At the PBE0-D3(BJ)/SMD//B3LYP-D4 with no outer waters level, the complexation reaction [In(H₂O)₆]³⁺ + C₃H₂O₄²⁻ = [In(C₃H₂O₄)(H₂O)₄]⁺ + 2 H₂O in water (ligand, in any protonation state: malonate) (remark: the same calculation in ωB97M-V/SMD missed its lab check; the method's mean absolute error on like measurements is 8.8 log units) shows a log stability constant (log₁₀ K) at 25 °C of 21.0.

According to r²SCAN-D4/SMD//B3LYP-D4 with no outer waters, H₂O/Cl⁻ ligand exchange in water ([InCl₅(H₂O)]²⁻ → [InCl₆]³⁻) (remark: the same calculation in ωB97M-V/SMD missed its lab check; the method's mean absolute error on like measurements is 8.8 log units) has a log stability constant (log₁₀ K) at 25 °C of -1.3.

At the DLPNO-CCSD(T)/CBS//B3LYP-D4 plus ωB97M-V/SMD solvation with no outer waters level, the aqueous equilibrium [AgI2]⁻ + I⁻ ⇌ [AgI3]²⁻ (remark: the same calculation in ωB97M-V/SMD missed its lab check; the method's mean absolute error on like measurements is 9.5 log units) shows a log stability constant (log₁₀ K) at 25 °C of 0.0.

According to PBE0-D3(BJ)/SMD//B3LYP-D4 with no outer waters, the reaction [Y(H₂O)₈]³⁺ + NH₃ ⇌ [Y(NH₃)(H₂O)₇]³⁺ + H₂O in aqueous solution (remark: the same calculation in ωB97M-V/SMD missed its lab check; the method's mean absolute error on like measurements is 8.8 log units) has a log stability constant (log₁₀ K) at 25 °C of 2.1.

According to PBE0-D3(BJ)/SMD//B3LYP-D4 with no outer waters, the reaction [Fe(H₂O)₆]³⁺ + C₂H₄N₄ ⇌ [Fe(C₂H₅N₄)(OH)(H₂O)₄]³⁺ + H₂O in aqueous solution (ligand, in any protonation state: 3-amino-1,2,4-triazole) (remark: the same calculation in ωB97M-V/SMD missed its lab check; the method's mean absolute error on like measurements is 8.8 log units) has a log stability constant (log₁₀ K) at 25 °C of 6.8.

At the ωB97M-V/C-PCM//B3LYP-D4 with no outer waters level, the aqueous equilibrium [La(H2O)9]³⁺ + NH3 ⇌ [La(NH3)(H2O)7]³⁺ + 2 H2O (remark: the same calculation in ωB97M-V/SMD missed its lab check) shows a log stability constant (log₁₀ K) at 25 °C of -2.4.

According to LC-ωPBE-D3(BJ)/SMD//B3LYP-D4 with no outer waters, [Pt(NH₃)₃(H₂O)]^2+ + NH₃ <=> [Pt(NH₃)₄]^2+ + H₂O (aqueous) (remark: the same calculation in ωB97M-V/SMD missed its lab check; the method's mean absolute error on like measurements is 8.8 log units) has a log stability constant (log₁₀ K) at 25 °C of 12.8.

At the DLPNO-CCSD(T)/CBS//B3LYP-D4 plus ωB97M-V/SMD solvation with no outer waters level, [Hg(NH₃)₂(H₂O)₃]^2+ + NH₃ <=> [Hg(NH₃)₃(H₂O)₂]^2+ + H₂O (aqueous) (remark: the same calculation in ωB97M-V/SMD missed its lab check; the method's mean absolute error on like measurements is 9.5 log units) shows a log stability constant (log₁₀ K) at 25 °C of 2.8.

At the LC-ωPBE-D3(BJ)/SMD//B3LYP-D4 with no outer waters level, the aqueous equilibrium [TiF5(H2O)]⁻ + F⁻ ⇌ [TiF6]²⁻ + H2O (remark: the same calculation in ωB97M-V/SMD missed its lab check; the method's mean absolute error on like measurements is 8.8 log units) shows a log stability constant (log₁₀ K) at 25 °C of 14.3.

At the ωB97M-V/SMD//B3LYP-D4 with 12 explicit outer waters level, the reaction [Ga(NH₂OH)(H₂O)₅]³⁺ + NH₂OH ⇌ [Ga(NH₂OH)₂(H₂O)₄]³⁺ + H₂O in aqueous solution (ligand, in any protonation state: hydroxylamine) (remark: this method missed its lab check; the method's mean absolute error on like measurements is 1.8 log units) shows a log stability constant (log₁₀ K) at 25 °C of 5.1 and a ΔrG° at 25 °C of -29.3 kJ mol⁻¹.

At the PBE0-D3(BJ)/SMD//B3LYP-D4 with 12 explicit outer waters level, the aqueous complexation of [Pt(H₂O)₄]²⁺ by C₂H₈N₂ yielding [Pt(C₂H₈N₂)(H₂O)₂]²⁺ + 2 H₂O (ligand, in any protonation state: ethylenediamine) (remark: the same calculation in ωB97M-V/SMD missed its lab check; the method's mean absolute error on like measurements is 2.2 log units; a structure keeps a stray imaginary mode) shows a log stability constant (log₁₀ K) at 25 °C of 29.9.

At the PBE0-D3(BJ)/SMD//B3LYP-D4 with 12 explicit outer waters level, the aqueous equilibrium [Pd(H2O)4]²⁺ + NH2OH ⇌ [Pd(NH2OH)(H2O)3]²⁺ + H2O (ligand, in any protonation state: hydroxylamine) (remark: the same calculation in ωB97M-V/SMD missed its lab check; the method's mean absolute error on like measurements is 2.2 log units; a structure keeps a stray imaginary mode) shows a log stability constant (log₁₀ K) at 25 °C of 11.3.

According to ωB97M-V/SMD//B3LYP-D4 with 12 explicit outer waters, the aqueous-phase ligand exchange [Al(C₂O₄)(H₂O)₄]⁺ + C₂O₄²⁻ → [Al(C₂O₄)₂(H₂O)₂]⁻ + 2 H₂O (ligand, in any protonation state: oxalate) (remark: this method missed its lab check; the method's mean absolute error on like measurements is 1.8 log units) has a log stability constant (log₁₀ K) at 25 °C of 5.1 and a ΔrG° at 25 °C of -28.9 kJ mol⁻¹.

At the ωB97M-V/C-PCM//B3LYP-D4 with no outer waters level, the aqueous equilibrium [BiCl4(H2O)2]⁻ + Cl⁻ ⇌ [BiCl5(H2O)]²⁻ + H2O (remark: the same calculation in ωB97M-V/SMD missed its lab check) shows a log stability constant (log₁₀ K) at 25 °C of 4.1.

According to PBE0-D3(BJ)/SMD//B3LYP-D4 with 12 explicit outer waters, the reaction of [PdCl(H₂O)₃]⁺ with Cl⁻ in water to give dissolved [PdCl₂(H₂O)₂] and H₂O (remark: the same calculation in ωB97M-V/SMD missed its lab check; the method's mean absolute error on like measurements is 2.2 log units) has a log stability constant (log₁₀ K) at 25 °C of 4.2.

At the r²SCAN-D4/SMD//B3LYP-D4 with 12 explicit outer waters level, the aqueous equilibrium [CeF4(H2O)4] + F⁻ ⇌ [CeF5(H2O)2]⁻ + 2 H2O (remark: the same calculation in ωB97M-V/SMD missed its lab check; the method's mean absolute error on like measurements is 1.9 log units) shows a log stability constant (log₁₀ K) at 25 °C of 2.2.

According to r²SCAN-D4/SMD//B3LYP-D4 with no outer waters, the formation of [BiF(H₂O)₇]²⁺ from [Bi(H₂O)₈]³⁺ and F⁻ in aqueous solution with release of H₂O (remark: the same calculation in ωB97M-V/SMD missed its lab check; the method's mean absolute error on like measurements is 8.8 log units) has a log stability constant (log₁₀ K) at 25 °C of 22.0.

At the r²SCAN-D4/SMD//B3LYP-D4 with no outer waters level, the ligand substitution [Mn(HO₂)₂(H₂O)₄]⁺ + HO₂⁻ → [Mn(HO₂)₂(H₂O₂)(OH)(H₂O)₂] + H₂O in aqueous solution (ligand, in any protonation state: peroxide) (remark: the same calculation in ωB97M-V/SMD missed its lab check; the method's mean absolute error on like measurements is 8.8 log units) shows a log stability constant (log₁₀ K) at 25 °C of 14.2.

At the ωB97M-V/SMD//B3LYP-D4 with 12 explicit outer waters plus a DLPNO-CCSD(T) correction found without them level, the aqueous equilibrium [In(H2O)6]³⁺ + SO3²⁻ ⇌ [In(SO3)(H2O)5]⁺ + H2O (ligand, in any protonation state: sulfite) (remark: the same calculation in ωB97M-V/SMD missed its lab check; the method's mean absolute error on like measurements is 2.3 log units) shows a log stability constant (log₁₀ K) at 25 °C of 9.7.

At the ωB97M-V/C-PCM//B3LYP-D4 with no outer waters level, [Ni(NH₂OH)₂(H₂O)₄]^2+ + NH₂OH <=> [Ni(NH₂OH)₃(H₂O)₃]^2+ + H₂O (aqueous) (ligand, in any protonation state: hydroxylamine) (remark: the same calculation in ωB97M-V/SMD missed its lab check) shows a log stability constant (log₁₀ K) at 25 °C of 2.0.

According to ωB97M-V/SMD//B3LYP-D4 with 12 explicit outer waters, the reaction [In(NH₃)₃(H₂O)₃]³⁺ + NH₃ ⇌ [In(NH₃)₄(H₂O)₂]³⁺ + H₂O in aqueous solution (remark: this method missed its lab check; the method's mean absolute error on like measurements is 1.8 log units) has a log stability constant (log₁₀ K) at 25 °C of 5.4 and a ΔrG° at 25 °C of -30.9 kJ mol⁻¹.

At the ωB97M-V/C-PCM//B3LYP-D4 with no outer waters level, the complexation reaction [NbF₅(H₂O)₂] + F⁻ → [NbF₆]⁻ + 2 H₂O in water (remark: the same calculation in ωB97M-V/SMD missed its lab check) shows a log stability constant (log₁₀ K) at 25 °C of 28.0.

At the ωB97M-V/SMD//B3LYP-D4 with no outer waters level, [Ru(H₂O)₆]³⁺(aq) + C₃H₆NO₃⁻(aq) ⇌ [Ru(C₃H₆NO₃)(H₂O)₄]²⁺(aq) + 2 H₂O (ligand, in any protonation state: L-serinate) (remark: this method missed its lab check; the method's mean absolute error on like measurements is 8.1 log units) shows a log stability constant (log₁₀ K) at 25 °C of 30.1 and a ΔrG° at 25 °C of -171.6 kJ mol⁻¹.

At the ωB97M-V/C-PCM//B3LYP-D4 with no outer waters level, the aqueous binding of C₃H₂O₄²⁻ to [Ca(H₂O)₉]²⁺ yielding [Ca(C₃H₂O₄)(H₂O)₇] + 2 H₂O (ligand, in any protonation state: malonate) (remark: the same calculation in ωB97M-V/SMD missed its lab check) shows a log stability constant (log₁₀ K) at 25 °C of 14.7.

According to ωB97M-V/SMD//B3LYP-D4 with no outer waters, the reaction [Ru(H₂O)₆]³⁺ + CH₄N₂O ⇌ [Ru(CH₄N₂O)(H₂O)₅]³⁺ + H₂O in aqueous solution (ligand, in any protonation state: urea) (remark: this method missed its lab check; the method's mean absolute error on like measurements is 8.1 log units) has a log stability constant (log₁₀ K) at 25 °C of 3.9 and a ΔrG° at 25 °C of -22.5 kJ mol⁻¹.

According to r²SCAN-D4/SMD//B3LYP-D4 with 12 explicit outer waters, [Ga(H₂O)₆]³⁺(aq) + C₃H₆NO₂⁻(aq) ⇌ [Ga(C₃H₆NO₂)(H₂O)₄]²⁺(aq) + 2 H₂O (ligand, in any protonation state: L-alaninate) (remark: the same calculation in ωB97M-V/SMD missed its lab check; the method's mean absolute error on like measurements is 1.9 log units) has a log stability constant (log₁₀ K) at 25 °C of 10.1.

At the r²SCAN-D4/SMD//B3LYP-D4 with 12 explicit outer waters level, [Al(H₂O)₆]³⁺(aq) + C₅HF₆O₂⁻(aq) ⇌ [Al(C₅HF₆O₂)(H₂O)₄]²⁺(aq) + 2 H₂O (ligand, in any protonation state: hexafluoroacetylacetonate) (remark: the same calculation in ωB97M-V/SMD missed its lab check; the method's mean absolute error on like measurements is 1.9 log units) shows a log stability constant (log₁₀ K) at 25 °C of 4.4.

According to ωB97M-V/SMD//B3LYP-D4 with 12 explicit outer waters, [La(H₂O)₉]³⁺(aq) + C₅H₇O₂⁻(aq) ⇌ [La(C₅H₇O₂)(H₂O)₇]²⁺(aq) + 2 H₂O (ligand, in any protonation state: acetylacetonate) (remark: this method missed its lab check; the method's mean absolute error on like measurements is 1.8 log units) has a log stability constant (log₁₀ K) at 25 °C of 7.8 and a ΔrG° at 25 °C of -44.5 kJ mol⁻¹.

At the PBE0-D3(BJ)/SMD//B3LYP-D4 with 12 explicit outer waters level, the formation of [Cu(H₂NSO₃)(H₂O)₅]⁺ from [Cu(H₂O)₆]²⁺ and H₂NSO₃⁻ with release of H₂O in aqueous solution (ligand, in any protonation state: sulfamate) (remark: the same calculation in ωB97M-V/SMD missed its lab check; the method's mean absolute error on like measurements is 2.2 log units) shows a log stability constant (log₁₀ K) at 25 °C of 3.5.

At the ωB97M-V/C-PCM//B3LYP-D4 with no outer waters level, the aqueous equilibrium [Cu(H2O)6]²⁺ + C2H3O2⁻ ⇌ [Cu(C2H3O2)(H2O)5]⁺ + H2O (ligand, in any protonation state: acetate) (remark: the same calculation in ωB97M-V/SMD missed its lab check) shows a log stability constant (log₁₀ K) at 25 °C of 15.9.

At the ωB97M-V/C-PCM//B3LYP-D4 with no outer waters level, the complexation reaction [Ga(H₂O)₆]³⁺ + C₄H₅NO₄²⁻ = [Ga(C₄H₅NO₄)(H₂O)₃]⁺ + 3 H₂O in water (ligand, in any protonation state: L-aspartate) (remark: the same calculation in ωB97M-V/SMD missed its lab check) shows a log stability constant (log₁₀ K) at 25 °C of 48.3.

At the ωB97M-V/SMD//B3LYP-D4 with no outer waters level, the formation of [Au(C₆H₅N₃)(H₂O)]⁺ from [Au(H₂O)₂]⁺ and C₆H₅N₃ in aqueous solution with release of H₂O (ligand, in any protonation state: benzotriazole) (remark: this method missed its lab check; the method's mean absolute error on like measurements is 8.1 log units) shows a log stability constant (log₁₀ K) at 25 °C of 9.2 and a ΔrG° at 25 °C of -52.6 kJ mol⁻¹.